{"formula": "Al2CuTi3", "sg": "P2/m, no. 10", "case": "(001) slab, film thickness 13.7 Å", "xc": "PBEsol", "surface energy γ [J/m^2]": 1.9}
{"formula": "Y6Al2O", "sg": "Fm-3m", "case": "(111) surface, 21.8 Å film", "xc": "HISS", "E_vac − EF [eV]": 3.6}
{"formula": "VCa2O3", "sg": "Immm, no. 71", "case": "neutral vanadium antisite on the calcium site, 36-atom supercell", "xc": "r2SCAN0", "calculated largest Eg near the Fermi energy [eV]": 4.693, "calculated energy gap between occupied and unoccupied states [eV]": 4.693, "total spin moment ms of the cell [Bohr magnetons]": 3, "maximum local spin moment [Bohr magnetons]": 2.455}
{"formula": "Zr2YCa3N6", "sg": "C2/m, no. 12", "xc": "PET-MAD-S 1.6 (machine-learned potential)", "GH [GPa]": 114.3, "polycrystalline Young's modulus (Hill) [GPa]": 271.1, "Voigt-Reuss-Hill Poisson ratio ν_VRH": 0.186, "longitudinal sound velocity vl (polycrystalline) [km/s]": 7.883, "S-wave velocity of the polycrystalline material [km/s]": 4.896, "θD from elastic constants [K]": 669.9}
{"formula": "PbSr4Te5", "sg": "I4/mmm, no. 139", "xc": "HSE06", "a-axis length [angstrom]": 4.709, "c [angstrom]": 33.38, "mass per unit volume [g/cm^3]": 5.365, "avg. NN distance rNN [angstrom]": 3.313, "average distance d_avg from Sr to the 6 nearest atoms [angstrom]": 3.336}
{"formula": "Pt4B", "sg": "R-3m, no. 166", "case": "(0001) slab, film thickness 10.5 Å", "xc": "r2SCAN", "surface energy γ [J/m^2]": 1.3}
{"formula": "Au12Ge", "sg": "Im-3, no. 204", "case": "substitutional gallium impurity at the gold site, substitution level 1/24", "xc": "PBEsol", "remark": "doubtful", "substitution energy E_sub [eV]": -0.8}
{"formula": "Al2Ga2Rh3", "sg": "R-3m, no. 166", "case": "(0001) slab, film thickness 20.2 Å", "xc": "r2SCAN", "E_vac − EF [eV]": 4.8}